Task: estimate the transition-state theory with Eckart tunneling on PBE0-D3(BJ)//ωB97X-D3(BJ) result for the gas-phase protolysis Cu(P(CH3)3)Cp + HCOOH → Cu(P(CH3)3)(HCOO) + CpH (remark: the same calculation in ωB97M-V missed its lab check on rates).
Answer: log₁₀[k<sub>∞</sub>(100 °C)/(cm³ molec⁻¹ s⁻¹)] -14.9, log₁₀[k<sub>∞</sub>(200 °C)/(cm³ molec⁻¹ s⁻¹)] -14.7, log₁₀[k<sub>∞</sub>(300 °C)/(cm³ molec⁻¹ s⁻¹)] -14.5 and log₁₀[k<sub>∞</sub>(400 °C)/(cm³ molec⁻¹ s⁻¹)] -14.4

Q: What does transition-state theory with Eckart tunneling on PBE0-D3(BJ)//ωB97X-D3(BJ) give for the gas-phase protolysis Mo(OH)3F3 + H2O → Mo(OH)4F2 + HF (remark: the same calculation in ωB97M-V missed its lab check on rates)?
A: The log₁₀[k<sub>∞</sub>(100 °C)/(cm³ molec⁻¹ s⁻¹)] is -20.6, the log₁₀[k<sub>∞</sub>(200 °C)/(cm³ molec⁻¹ s⁻¹)] is -19.2, the log₁₀[k<sub>∞</sub>(300 °C)/(cm³ molec⁻¹ s⁻¹)] is -18.3 and the log₁₀[k<sub>∞</sub>(400 °C)/(cm³ molec⁻¹ s⁻¹)] is -17.7.

Q: What does transition-state theory with Eckart tunneling on r2SCAN-D4//ωB97X-D3(BJ) give for the gas-phase abstraction Rh(EtCp)(CO)2 + NH<sub>2</sub> → Rh(cyclo[C(CHCH<sub>3</sub>)CHCHCHCH])(CO)<sub>2</sub> + NH<sub>3</sub> (remark: not checked against measurements)?
A: The log₁₀[k<sub>∞</sub>(100 °C)/(cm³ molec⁻¹ s⁻¹)] is -12.9, the log₁₀[k<sub>∞</sub>(200 °C)/(cm³ molec⁻¹ s⁻¹)] is -12.9, the log₁₀[k<sub>∞</sub>(300 °C)/(cm³ molec⁻¹ s⁻¹)] is -12.8 and the log₁₀[k<sub>∞</sub>(400 °C)/(cm³ molec⁻¹ s⁻¹)] is -12.7.

Q: What does transition-state theory with Eckart tunneling on PW6B95-D3(BJ)//ωB97X-D3(BJ) give for the gas-phase ligand exchange GaHF2 + SiH4 → GaH2F + SiH3F (remark: not checked against measurements)?
A: The log₁₀[k<sub>∞</sub>(100 °C)/(cm³ molec⁻¹ s⁻¹)] is -16.0, the log₁₀[k<sub>∞</sub>(200 °C)/(cm³ molec⁻¹ s⁻¹)] is -15.3, the log₁₀[k<sub>∞</sub>(300 °C)/(cm³ molec⁻¹ s⁻¹)] is -14.9 and the log₁₀[k<sub>∞</sub>(400 °C)/(cm³ molec⁻¹ s⁻¹)] is -14.5.

Q: What does transition-state theory with Eckart tunneling on ωB97M-V//ωB97X-D3(BJ) give for the gas-phase ligand exchange Si(CH2CH3)(CH3)3 + Zn(C2H5)2 → Si(CH2CH3)2(CH3)2 + Zn(C2H5)(CH3) (remark: not checked against measurements)?
A: The log₁₀[k<sub>∞</sub>(100 °C)/(cm³ molec⁻¹ s⁻¹)] is -45.8, the log₁₀[k<sub>∞</sub>(200 °C)/(cm³ molec⁻¹ s⁻¹)] is -39.7, the log₁₀[k<sub>∞</sub>(300 °C)/(cm³ molec⁻¹ s⁻¹)] is -35.7 and the log₁₀[k<sub>∞</sub>(400 °C)/(cm³ molec⁻¹ s⁻¹)] is -32.8.

Q: What does transition-state theory with Eckart tunneling on ωB97M-V//ωB97X-D3(BJ) give for the gas-phase protolysis SiH(N(CH3)2)3 + CH3SH → Si(N(CH3)2)3(SCH3) + H2 (remark: this method missed its lab check on rates)?
A: The log₁₀[k<sub>∞</sub>(100 °C)/(cm³ molec⁻¹ s⁻¹)] is -40.2, the log₁₀[k<sub>∞</sub>(200 °C)/(cm³ molec⁻¹ s⁻¹)] is -34.9, the log₁₀[k<sub>∞</sub>(300 °C)/(cm³ molec⁻¹ s⁻¹)] is -31.4 and the log₁₀[k<sub>∞</sub>(400 °C)/(cm³ molec⁻¹ s⁻¹)] is -28.9.

Q: What does transition-state theory with Eckart tunneling on PBE0-D3(BJ)//ωB97X-D3(BJ) give for the gas-phase abstraction pathway from ScBr<sub>3</sub> + CH<sub>3</sub> to ScBr<sub>2</sub> + CH<sub>3</sub>Br (remark: not checked against measurements; in ωB97M-V at 300 °C it's limited by the products' separation, so only an upper bound)?
A: The log₁₀[k<sub>∞</sub>(100 °C)/(cm³ molec⁻¹ s⁻¹)] is -28.1, the log₁₀[k<sub>∞</sub>(200 °C)/(cm³ molec⁻¹ s⁻¹)] is -24.1, the log₁₀[k<sub>∞</sub>(300 °C)/(cm³ molec⁻¹ s⁻¹)] is -21.5 and the log₁₀[k<sub>∞</sub>(400 °C)/(cm³ molec⁻¹ s⁻¹)] is -19.7.

Task: estimate the transition-state theory with Eckart tunneling on PW6B95-D3(BJ)//ωB97X-D3(BJ) (ωB97X-V for some structures) result for the exchange reaction WH(O)Cl<sub>3</sub>(g) + AlH<sub>3</sub>(g) → WH<sub>2</sub>(O)Cl<sub>2</sub>(g) + AlH<sub>2</sub>Cl(g) (remark: not checked against measurements; overstated, as the saddle lies below the reactants).
Answer: log₁₀[k<sub>∞</sub>(100 °C)/(cm³ molec⁻¹ s⁻¹)] -11.3, log₁₀[k<sub>∞</sub>(200 °C)/(cm³ molec⁻¹ s⁻¹)] -11.6, log₁₀[k<sub>∞</sub>(300 °C)/(cm³ molec⁻¹ s⁻¹)] -11.8 and log₁₀[k<sub>∞</sub>(400 °C)/(cm³ molec⁻¹ s⁻¹)] -11.9

Task: estimate the transition-state theory with Eckart tunneling on CCSD(T)//ωB97X-D3(BJ) result for the gas-phase protolysis WO2Cl2 + PH3 → WO2(PH2)Cl + HCl (remark: the same calculation in ωB97M-V missed its lab check on rates; its basis overbinds saddles with such heavy atoms, so the barrier is probably too low).
Answer: log₁₀[k<sub>∞</sub>(100 °C)/(cm³ molec⁻¹ s⁻¹)] -30.2, log₁₀[k<sub>∞</sub>(200 °C)/(cm³ molec⁻¹ s⁻¹)] -26.6, log₁₀[k<sub>∞</sub>(300 °C)/(cm³ molec⁻¹ s⁻¹)] -24.2 and log₁₀[k<sub>∞</sub>(400 °C)/(cm³ molec⁻¹ s⁻¹)] -22.5

Q: What does transition-state theory with Eckart tunneling on CCSD(T)//ωB97X-D3(BJ) give for the gas-phase ligand exchange SnCl4 + SiH(CH3)3 → SnHCl3 + SiCl(CH3)3 (remark: not checked against measurements; its basis overbinds saddles with such heavy atoms, so the barrier is probably too low)?
A: The log₁₀[k<sub>∞</sub>(100 °C)/(cm³ molec⁻¹ s⁻¹)] is -31.0, the log₁₀[k<sub>∞</sub>(200 °C)/(cm³ molec⁻¹ s⁻¹)] is -27.5, the log₁₀[k<sub>∞</sub>(300 °C)/(cm³ molec⁻¹ s⁻¹)] is -25.2 and the log₁₀[k<sub>∞</sub>(400 °C)/(cm³ molec⁻¹ s⁻¹)] is -23.5.

Task: estimate the transition-state theory with Eckart tunneling on r2SCAN-D4//ωB97X-D3(BJ) result for the gas-phase addition Mo((CH3)3CN)2Cl2 + CH3OH → Mo((CH3)3CNH)((CH3)3CN)(CH3O)Cl2 (remark: not checked against measurements; may be far slower at low pressure).
Answer: log₁₀[k<sub>∞</sub>(100 °C)/(cm³ molec⁻¹ s⁻¹)] -18.8, log₁₀[k<sub>∞</sub>(200 °C)/(cm³ molec⁻¹ s⁻¹)] -18.1, log₁₀[k<sub>∞</sub>(300 °C)/(cm³ molec⁻¹ s⁻¹)] -17.6 and log₁₀[k<sub>∞</sub>(400 °C)/(cm³ molec⁻¹ s⁻¹)] -17.2

Q: What does transition-state theory with Eckart tunneling on ωB97M-V//ωB97X-D3(BJ) give for the gas-phase proton-transfer reaction Rh(CH<sub>2</sub>CHCH<sub>2</sub>)(CO)<sub>2</sub> + CH<sub>3</sub>CH<sub>2</sub>OH → Rh(CH<sub>3</sub>CH<sub>2</sub>O)(CO)<sub>2</sub> + CH<sub>3</sub>CHCH<sub>2</sub> (remark: this method missed its lab check on rates)?
A: The log₁₀[k<sub>∞</sub>(100 °C)/(cm³ molec⁻¹ s⁻¹)] is -23.9, the log₁₀[k<sub>∞</sub>(200 °C)/(cm³ molec⁻¹ s⁻¹)] is -22.0, the log₁₀[k<sub>∞</sub>(300 °C)/(cm³ molec⁻¹ s⁻¹)] is -20.8 and the log₁₀[k<sub>∞</sub>(400 °C)/(cm³ molec⁻¹ s⁻¹)] is -19.9.

Q: What does transition-state theory with Eckart tunneling on PW6B95-D3(BJ)//ωB97X-D3(BJ) give for the gas-phase oxidative addition MoHCp(CO)2 + H2 → MoH3Cp(CO)2 (remark: the same calculation in ωB97M-V missed its lab check on rates; in ωB97M-V at 300 °C it's limited by collisions, so only an upper bound; overstated, as the saddle lies below the reactants; may be far slower at low pressure)?
A: The log₁₀[k<sub>∞</sub>(100 °C)/(cm³ molec⁻¹ s⁻¹)] is -8.8, the log₁₀[k<sub>∞</sub>(200 °C)/(cm³ molec⁻¹ s⁻¹)] is -8.8, the log₁₀[k<sub>∞</sub>(300 °C)/(cm³ molec⁻¹ s⁻¹)] is -8.7 and the log₁₀[k<sub>∞</sub>(400 °C)/(cm³ molec⁻¹ s⁻¹)] is -8.7.

Q: What does transition-state theory with Eckart tunneling on ωB97M-V//ωB97X-D3(BJ) give for the gas-phase oxidative addition of PH3 to PtCl2(CO) to form PtH(PH2)Cl2(CO) (remark: this method missed its lab check on rates; in ωB97M-V at 300 °C it's limited by collisions, so only an upper bound; overstated, as the saddle lies below the reactants; may be far slower at low pressure; the pair may be trapped as a complex)?
A: The log₁₀[k<sub>∞</sub>(100 °C)/(cm³ molec⁻¹ s⁻¹)] is -9.4, the log₁₀[k<sub>∞</sub>(200 °C)/(cm³ molec⁻¹ s⁻¹)] is -9.3, the log₁₀[k<sub>∞</sub>(300 °C)/(cm³ molec⁻¹ s⁻¹)] is -9.3 and the log₁₀[k<sub>∞</sub>(400 °C)/(cm³ molec⁻¹ s⁻¹)] is -9.3.

Q: What does transition-state theory with Eckart tunneling on CCSD(T)//ωB97X-D3(BJ) give for the gas-phase proton-transfer reaction SiH<sub>2</sub>I<sub>2</sub> + CH<sub>3</sub>C(O)OH → SiH<sub>2</sub>IOC(CH<sub>3</sub>)(O) + HI (remark: the same calculation in ωB97M-V missed its lab check on rates; its basis overbinds saddles with such heavy atoms, so the barrier is probably too low)?
A: The log₁₀[k<sub>∞</sub>(100 °C)/(cm³ molec⁻¹ s⁻¹)] is -22.8, the log₁₀[k<sub>∞</sub>(200 °C)/(cm³ molec⁻¹ s⁻¹)] is -21.2, the log₁₀[k<sub>∞</sub>(300 °C)/(cm³ molec⁻¹ s⁻¹)] is -20.1 and the log₁₀[k<sub>∞</sub>(400 °C)/(cm³ molec⁻¹ s⁻¹)] is -19.3.

Q: What does transition-state theory with Eckart tunneling on r2SCAN-D4//ωB97X-D3(BJ) give for the gas-phase abstraction SiCl(CH3)3 + CH3 → SiCl(CH2)(CH3)2 + CH4?
A: The log₁₀[k<sub>∞</sub>(100 °C)/(cm³ molec⁻¹ s⁻¹)] is -17.1, the log₁₀[k<sub>∞</sub>(200 °C)/(cm³ molec⁻¹ s⁻¹)] is -16.3, the log₁₀[k<sub>∞</sub>(300 °C)/(cm³ molec⁻¹ s⁻¹)] is -15.7 and the log₁₀[k<sub>∞</sub>(400 °C)/(cm³ molec⁻¹ s⁻¹)] is -15.3.